First-principles data

formula	symmetry	method	result
monoclinic Mg₁₆AgZn₁₂	Cm	r²SCAN	mean Bader basin volume (Mg) 7.6 Å³; mean Bader basin volume (Ag) 33.7 Å³; mean Bader basin volume (Zn) 30.5 Å³
monoclinic FeNi₇Pd₂	P2/m	r²SCAN	mean Bader basin volume (Fe) 10.4 Å³; mean Bader basin volume (Ni) 10.9 Å³; mean Bader basin volume (Pd) 15.2 Å³
CuMgScS3	P21/m	r²SCAN	mean Bader basin volume (Cu) 11.9 Å³; mean Bader basin volume (Mg) 6.3 Å³; mean Bader basin volume (Sc) 10.0 Å³; mean Bader basin volume (S) 26.4 Å³
YCoGa3	Pnma	r²SCAN	mean Bader basin volume (Y) 16.3 Å³; mean Bader basin volume (Co) 14.6 Å³; mean Bader basin volume (Ga) 18.2 Å³